Calculated properties

Crystal  Case  Functional  Remark  Thermochemical threshold at 0 K [eV]
dissociative electron attachment to gas-phase Hf(NCO)2 producing Hf(NCO)⁻ and NCO  -  B2GP-PLYP-D3(BJ)//ωB97X-D3(BJ)  not checked against measurements  5.10
gas-phase dissociative electron attachment e⁻ + Zn(OiPr) → Zn + OiPr⁻  -  r2SCAN-D4//ωB97X-D3(BJ)  not checked against measurements  -0.31
dipolar dissociation (DD) channel e⁻ + SiF2Cl → Cl⁻ + [SiF2]⁺ + e⁻ (gas phase)  -  PBE0-D3(BJ)//ωB97X-D3(BJ)  not checked against measurements  9.89
gas-phase dissociative electron attachment e⁻ + TiCp → Ti⁻ + Cp  -  B2GP-PLYP-D3(BJ)//ωB97X-D3(BJ)  not checked against measurements; a ground state's spin is unsure  3.61
reaction NiI(NH2)(g) + e⁻ → Ni(NH2)⁻(g) + I(g)  -  B2GP-PLYP-D3(BJ)//ωB97X-D3(BJ)  not checked against measurements; a ground state's spin is unsure  2.41
gas-phase ion-pair formation e⁻ + SiBr(NMe2)3 → Si(NMe2)3⁺ + Br⁻ + e⁻  -  r2SCAN-D4//ωB97X-D3(BJ)  not checked against measurements  5.94
dissociative electron attachment to gas-phase BH(OH)2 forming OH⁻ and BH(OH)  -  CCSD(T)//ωB97X-D3(BJ)  not checked against measurements  4.58
dissociative ionization of gaseous CHF2OCH3 by electron impact to give CHF2, rearranged OCH3⁺ and 2 outgoing electrons  parent molecule: difluoromethyl methyl ether  B2GP-PLYP-D3(BJ)//ωB97X-D3(BJ)  this method's mean absolute error is over its lab check's limit  11.39
the gas-phase dissociative electron attachment e⁻ + MoCl4(NCMe)2 → MoCl3(NCMe)2⁻ (as loosely held pieces) + Cl  NCMe: acetonitrile  PBE0-D3(BJ)//ωB97X-D3(BJ)  not checked against measurements  1.20
dissociative electron attachment to gas-phase GeF(OH)2 producing GeF(OH)⁻ and OH  -  PBE0-D3(BJ)//ωB97X-D3(BJ)  not checked against measurements  1.53
the gas-phase dissociative electron attachment e⁻ + SiHMe3 → SiHMe2⁻ + CH3  -  r2SCAN-D4//ωB97X-D3(BJ)  not checked against measurements  2.79
dissociative electron ionisation of an isolated RuF2Cl molecule into RuF2⁺, atomic chlorine and 2 outgoing electrons  -  CCSD(T)//ωB97X-D3(BJ)  not checked against measurements  12.84
gas-phase dissociative electron attachment e⁻ + SeMeBr → SeBr⁻ + CH3  -  CCSD(T)//ωB97X-D3(BJ)  not checked against measurements  0.08
gas-phase dissociative ionization e⁻ + In(EtCp)Me2 → In(EtCp)Me + CH3⁺ + 2 e⁻  -  ωB97M-V//ωB97X-D3(BJ)  not checked against measurements  12.31
gas-phase dissociative electron attachment e⁻ + AlMe3(OH2) → AlMe2(OH2) + CH3⁻  -  CCSD(T)//ωB97X-D3(BJ)  not checked against measurements  3.62
the gas-phase dissociative electron attachment e⁻ + FeCpCl(CO)2 → FeCp(CO)2 + Cl⁻  -  B2GP-PLYP-D3(BJ)//ωB97X-D3(BJ)  not checked against measurements; spin-contaminated  -0.73
gas-phase dissociative electron attachment e⁻ + GeCl3(OSiMe3) → GeCl2(OSiMe3) + Cl⁻  -  r2SCAN-D4//ωB97X-D3(BJ)  not checked against measurements  0.24
the gas-phase dissociative ionization e⁻ + MnBr(CO)2 → MnBr(CO) + CO⁺ + 2 e⁻  -  ωB97M-V//ωB97X-D3(BJ)  not checked against measurements  14.84
the gas-phase dissociative ionization e⁻ + CH3CF=CH2 → CH2=CF + CH3⁺ + 2 e⁻  parent molecule: 2-fluoropropene  ωB97M-V//ωB97X-D3(BJ)  -  14.33
dipolar dissociation (DD) channel e⁻ + RuF2Cl → Cl⁻ + [RuF2]⁺ + e⁻ (gas phase)  -  ωB97M-V//ωB97X-D3(BJ)  not checked against measurements  9.13
loss of F⁻ from C2F5CN on gas-phase electron attachment to leave neutral CF3CFCN  parent molecule: pentafluoropropionitrile  PBE0-D3(BJ)//ωB97X-D3(BJ)  not checked against measurements  1.08
the gas-phase dissociative ionization e⁻ + nBuNH2 → NH2CH2CH2 + C2H5⁺ + 2 e⁻  parent molecule: butylamine  ωB97M-V//ωB97X-D3(BJ)  -  11.72
reaction IrOF4(g) + e⁻ → IrF4⁻(g) + O(g)  -  PBE0-D3(BJ)//ωB97X-D3(BJ)  not checked against measurements  -1.47
gas-phase dissociative ionization e⁻ + 1-C4H8 → C2H5 + C2H3⁺ + 2 e⁻  parent molecule: 1-butene  r2SCAN-D4//ωB97X-D3(BJ)  -  12.60